First-principles data

Task: estimate the r2SCAN-L result for V3WB8 (space group P6/mmm, #191).
Answer: density of states within about 0.4 eV of the Fermi level 0.439 states/eV per atom

Q: What does DFT-HSE06 give for a neutral Ga-on-Au antisite (site 1 of 3) in Sr2Au4Ga3Al (space group P-4m2) (30-atom cell)?
A: The density of states within about 0.4 eV of the Fermi level is 0.363 states/eV per atom.

Q: What does HISS give for a niobium-on-tantalum substitution (Nb_Ta) (next to 5 Ru and 3 Ta) in Ta2Ru (space group P-3m1, #164) (1 out of 24)?
A: The density of states within about 0.4 eV of the Fermi level is 0.251 states/eV per atom.

Q: What does DFT (LDA) give for a neutral native nitrogen interstitial (N_i) in Ti2VMo5N4 (space group Pmm2, #25) (cell size N_atoms = 24)?
A: The density of states within about 0.4 eV of the Fermi level is 0.542 states/eV per atom.

Task: estimate the AM05 result for CoS (space group P-3m1, #164).
Answer: density of states within about 0.4 eV of the Fermi level 0.883 states/eV per atom

Task: estimate the HISS result for a lead-on-aluminum substitution (Pb_Al) in TiAuAl (space group I4mm, #107) (1 out of 9).
Answer: density of states within about 0.4 eV of the Fermi level 0.346 states/eV per atom

Task: estimate the DFT-HSE06 result for a cadmium-on-silver substitution (Cd_Ag) (next to 8 Ca) in Ca6IrAg5 (space group C2/m, #12) (1 out of 15).
Answer: density of states within about 0.4 eV of the Fermi level 0.497 states/eV per atom

Q: What does DFT-HSE06 give for a tungsten-on-niobium substitution (W_Nb) in CrTa2NbC4 (space group R3m, #160) (1 out of 4)?
A: The density of states within about 0.4 eV of the Fermi level is 0.234 states/eV per atom, the spin polarisation near the Fermi level is -9.15 %, the net spin moment of the cell is 9.853 μB and the largest spin moment on one atom is 2.545 μB.

Task: estimate the DFT-HSE06 result for a neutral native scandium interstitial (Sc_i) in Sc5In2Al (space group I4/mmm, #139) (cell size N_atoms = 32).
Answer: density of states within about 0.4 eV of the Fermi level 0.752 states/eV per atom

Q: What does DFT-PBEsol give for a lithium-on-aluminum substitution (Li_Al) in Ta3AlC2 (space group P6_3/mmc, #194) (1 out of 8)?
A: The density of states within about 0.4 eV of the Fermi level is 0.278 states/eV per atom.

Q: What does DFT (LDA) give for Ag3Cu2NiSn2 (space group P-4m2, #115)?
A: The density of states within about 0.4 eV of the Fermi level is 0.351 states/eV per atom.

Task: estimate the DFT-r2SCAN result for a neutral missing osmium atom (V_Os) (12-fold site) in YbOs2 (space group P6_3/mmc, #194) (cell size N_atoms = 36) (remark: doubtful).
Answer: density of states within about 0.4 eV of the Fermi level 3.024 states/eV per atom

Task: estimate the DFT-HSE06 result for W4PtCuAl10 (space group I4/mmm, #139).
Answer: density of states within about 0.4 eV of the Fermi level 0.228 states/eV per atom, shear modulus (Hill average) 102.7 GPa, Young's modulus (Hill average) 256.8 GPa, elastic constant C11 352.6 GPa, elastic constant C12 93.48 GPa and elastic constant C13 81.45 GPa

Q: What does DFT-r2SCAN give for As substituting for Al (13-fold site) in Ti6Ir7Al16 (space group Fm-3m) (1 in 16)?
A: The density of states within about 0.4 eV of the Fermi level is 0.410 states/eV per atom.

Task: estimate the DFT-r2SCAN result for a neutral Ag-on-S antisite (6-fold site) in Ag3GaBi3S8 (space group R-3m) (30-atom cell).
Answer: density of states within about 0.4 eV of the Fermi level 0.220 states/eV per atom

Task: estimate the DFT-r2SCAN result for Sc2ZrNiCu2Al3 (space group Amm2, #38).
Answer: density of states within about 0.4 eV of the Fermi level 0.531 states/eV per atom

Q: What does HSE03 give for a phosphorus-on-selenium substitution (P_Se) (site 2 of 5) in ordered HfS0.6SeTe0.4 (space group P3m1, #156) (1 out of 15)?
A: The density of states within about 0.4 eV of the Fermi level is 0.090 states/eV per atom.

Q: What does DFT-PBEsol give for a neutral missing nickel atom (V_Ni) (8-fold site) in Sc2Ni3Sn2 (space group R3m, #160) (cell size N_atoms = 28)?
A: The density of states within about 0.4 eV of the Fermi level is 0.684 states/eV per atom.

Task: estimate the DFT-r2SCAN result for Zn substituting for Al in TaFeIrAl (space group I-4m2) (1 in 8).
Answer: density of states within about 0.4 eV of the Fermi level 0.395 states/eV per atom, net spin moment of the cell 0.000 μB and largest spin moment on one atom 1.900 μB

Q: What does DFT-PBEsol give for YGe (space group Pnma, #62)?
A: The density of states within about 0.4 eV of the Fermi level is 0.487 states/eV per atom.

Q: What does DFT-PBEsol give for Ti3Te2Se2 (space group Pm, #6)?
A: The density of states within about 0.4 eV of the Fermi level is 0.609 states/eV per atom.

Q: What does DFT-r2SCAN give for a gold-on-aluminum substitution (Au_Al) in L21 TiCu2Al (1 out of 8)?
A: The density of states within about 0.4 eV of the Fermi level is 0.364 states/eV per atom.

Q: What does DFT-HSE06 give for a neutral Ni vacancy in CaNi2Ga2 (space group I4/mmm) (25-atom cell)?
A: The density of states within about 0.4 eV of the Fermi level is 0.430 states/eV per atom.

Task: estimate the r2SCAN+D3(BJ) result for 2H-NbS2 (space group P63/mmc).
Answer: density of states within about 0.4 eV of the Fermi level 0.691 states/eV per atom